HfZr3Se2S6 (space group C2) was studied in DFT-PBEsol (remark: doubtful: it includes the strain energy of another functional's geometry), where its mixing energy relative to HfZr3S8 and HfZr3Se8 in the C222 structure equals 11.42 meV/atom.